Q: What does r2SCAN give for La2Ru3Si5 (Ibam)?
A: The interband ε2 (3 eV) is 13 and the interband ε2 (5 eV) is 11.

Q: What does r2SCAN give for Al2Pd2Sr (P4/nmm, tetragonal)?
A: The interband ε2 (0.5 eV) is 104, the interband ε2 (0.75 eV) is 60, the interband ε2 (1 eV) is 36, the interband ε2 (1.25 eV) is 25, the interband ε2 (1.5 eV) is 17 and the interband ε2 (2 eV) is 11.

Q: What does r2SCAN give for RhNiSrSb2 (P4/nmm, tetragonal)?
A: The interband ε2 (3 eV) is 6.0 and the interband ε2 (5 eV) is 7.9.

Task: estimate the r2SCAN result for GaFe6Si (P4/mmm, tetragonal).
Answer: interband ε2 (0.5 eV) 42, interband ε2 (0.75 eV) 25, interband ε2 (1 eV) 21, interband ε2 (1.25 eV) 20, interband ε2 (1.5 eV) 18 and interband ε2 (2 eV) 18

Q: What does r2SCAN give for AlPd2MgSr2 (Ibam, orthorhombic)?
A: The interband ε2 (3 eV) is 5.9 and the interband ε2 (5 eV) is 2.8.

Q: What does r2SCAN give for GaIr2BaSi (P4/nmm, tetragonal)?
A: The interband ε2 (3 eV) is 14 and the interband ε2 (5 eV) is 6.1.

Task: estimate the r2SCAN result for Ag2GdSi2 (I4/mmm, tetragonal).
Answer: interband ε2 (0.5 eV) 15, interband ε2 (0.75 eV) 41, interband ε2 (1 eV) 33, interband ε2 (1.25 eV) 19, interband ε2 (1.5 eV) 17 and interband ε2 (2 eV) 17

Q: What does r2SCAN give for orthorhombic MnP (Pnma, orthorhombic)?
A: The interband ε2 (0.5 eV) is 47, the interband ε2 (0.75 eV) is 34, the interband ε2 (1 eV) is 29, the interband ε2 (1.25 eV) is 25, the interband ε2 (1.5 eV) is 21 and the interband ε2 (2 eV) is 20.

Q: What does r2SCAN give for GaAg6Mg (P-1, triclinic)?
A: The interband ε2 (0.5 eV) is 110, the interband ε2 (0.75 eV) is 75, the interband ε2 (1 eV) is 49, the interband ε2 (1.25 eV) is 28, the interband ε2 (1.5 eV) is 16 and the interband ε2 (2 eV) is 7.4.

Q: What does r2SCAN give for PdCaSr2Ba (P4/mmm, tetragonal)?
A: The interband ε2 (0.5 eV) is 39, the interband ε2 (0.75 eV) is 29, the interband ε2 (1 eV) is 21, the interband ε2 (1.25 eV) is 18, the interband ε2 (1.5 eV) is 13 and the interband ε2 (2 eV) is 7.8.

Q: What does r2SCAN give for Pd4GaBi5 (C2/m)?
A: The interband ε2 (3 eV) is 12 and the interband ε2 (5 eV) is 7.1.

Task: estimate the r2SCAN result for Zr4GeAs (P4/mcc, tetragonal).
Answer: interband ε2 (0.5 eV) 49, interband ε2 (0.75 eV) 35, interband ε2 (1 eV) 32, interband ε2 (1.25 eV) 29, interband ε2 (1.5 eV) 25 and interband ε2 (2 eV) 20